| crystal | space group | case | theory | remark | result |
|---|---|---|---|---|---|
| Ga2BP3 | P3m1 | uniaxial strain ε = -2.4% along [0001] | DFT-r2SCAN | - | a-axis lattice constant 3.665 Å; c lattice constant 8.814 Å; ρ_calc 3.938 g/cc; mean nearest-neighbour distance 2.151 Å; shortest bond length from P to its first coordination sphere 1.937 Å; distance from P to its farthest first-shell neighbor 2.310 Å |
| Si3C | P3m1 | under 6 GPa pressure | WC | - | N(E) within ~0.4 eV of EF 0.217 states/eV per atom |
| BeAg2SnS4 | I-42m | - | DFT-r2SCAN | - | V/N 21.1 Å³/atom |
| TaNbNi4Al6 | I4/mmm | - | PET-OMat-S (machine-learned potential) | - | incompressibility 157 GPa |
| HgZnS2 | Pna2_1 | +2% (001) biaxial strain | DFT-PBEsol | - | V/N 22.6 Å³/atom |
| Mg2InSc3Cu6 | Immm | - | DFT-r2SCAN | - | N(E) within ~0.4 eV of EF 0.525 states/eV per atom; maximum phonon frequency at Γ (simulation cell) 285.7 cm-1; excess enthalpy over a mechanical mixture of Fm-3m MgScCu2 and Fm-3m InScCu2 1.884 meV per atom |
| InAl3As2Sb2 | R3m | - | DFT-PBEsol | - | me* 0.05 m_0 |
| TiReSSe3 | P3m1 | - | rVV10 | - | incompressibility 41 GPa |
| Sc4Ir2Pt | R-3m | - | MACE-MPA-0 (machine-learned potential) | - | ΔHf -0.99 eV per atom |
| Sb4Se3 | R-3m | under 2 GPa pressure | optPBE-vdW | - | lowest Γ-point phonon frequency excluding acoustic modes (imaginary reported as negative) 34.80 cm-1 |
| PtPd2Cd | P4/mmm | - | DFT-PBEsol | - | incompressibility 187 GPa |
| ZrNi4Ag | F-43m | -1.2% (001) biaxial strain | DFT-PBEsol | - | N(E) within ~0.2 eV of EF 0.675 states/eV per atom; free-carrier plasma energy averaged over all directions 3.557 eV; ab-plane unscreened plasma frequency 3.589 eV; ωp ∥ c 3.491 eV; mean ρ0 × λ over crystal directions 12.37 10⁻¹⁶ Ω m²; (ρλ)_ab 12.17 10⁻¹⁶ Ω m² |
| Mg2SeTe | P3m1 | under 4.5 GPa pressure | mBEEF | - | calculated energy gap 2.98 eV |
| Co2Si | P-62m | in the unit cell of Pd2Si | DFT-r2SCAN | - | N(E) within ~0.2 eV of EF 0.309 states/eV per atom; spin polarisation of the electronic states near the Fermi level -28.71 %; maximum site-projected spin moment 1.864 μ_B |
| SnSiO4 | Cmmm | -1% uniaxial strain along [001] | DFT-r2SCAN | without LO-TO splitting | highest Γ-point phonon frequency 862 cm-1 |
| Sr3CaN2F2 | R-3m | - | r2SCAN+D3(BJ)-ATM | - | me* 0.40 m_0 |
| NbVO5 | Ama2 | - | DFT-r2SCAN | - | lowest Γ-point phonon frequency excluding acoustic modes (imaginary reported as negative) -40.07 cm-1; ε∞ (isotropic average) 3.394; long-wavelength refractive index n∞ averaged over polarisation directions 1.842 |
| InSnTe | R-3m | - | rVV10 | - | VRH shear modulus G 12.51 GPa; E_VRH 32.47 GPa; elastic modulus C11 50.48 GPa; elastic modulus C12 18.57 GPa; elastic modulus C13 15.40 GPa; elastic modulus C33 42.42 GPa |
| VRuCoSi3 | R3m | - | HISS | - | calculated energy gap 0.00 eV |
| ZnPbSn2P3Sb | P1 | -0.5% biaxial strain in the (100) plane | DFT-r2SCAN | - | a-axis lattice constant 6.050 Å; unit-cell edge length b 6.158 Å; c lattice constant 6.852 Å; ρ_calc 5.497 g/cc; mean nearest-neighbour distance 2.535 Å; shortest bond length from Pb to its first coordination sphere 2.842 Å |
| CrAg5 | Cmmm | - | DFT-PBEsol | - | ΔHf 0.21 eV per atom |
| C2INO | P-1 | under 4 GPa pressure | HSE06+D3 | - | a-axis lattice constant 3.811 Å; unit-cell edge length b 6.839 Å; c lattice constant 7.217 Å; ρ_calc 3.560 g/cc; mean nearest-neighbour distance 1.356 Å; shortest bond length from C to its first coordination sphere 1.153 Å |
| Li3Ag2AuAt6 | P31m | - | DFT-PBEsol | doubtful | ε∞ (isotropic average) 6.047; long-wavelength refractive index n∞ averaged over polarisation directions 2.459 |
| Y2C3N6 | C2/m | - | HLE17 | - | me* 0.89 m_0 |